DFT results

compound; case; functional; remark; initial-state contribution to the O 1s binding energy shift from the average over O atoms in the defect-free film [eV]; ΔEB(O 1s, initial state) with respect to the same site in the defect-free cell [eV]
amorphous InGaZnO4; "O atom (bonded to 1 In, 1 Ga and 1 Zn; to 2 In, 1 Ga and 1 Zn without the defect; 2.99 Å from the defect) at interstitial H (charge -1; as a hydroxyl; nearest metals Ga at 2.3 Å, Ga at 2.5 Å, Zn at 2.8 Å, In at 2.9 Å and In at 3.0 Å)"; r²SCAN; "not checked against measurements; a learned potential made the glass; it may ionize in a larger cell; metals trap two of the electrons, and in HSE06 such forms are almost never as stable as charge +1; includes a lasting rearrangement of the glass; without the cell's charged background, about 0.2 eV higher per unit of positive charge; with the core hole its sign may differ"; -0.23; -0.77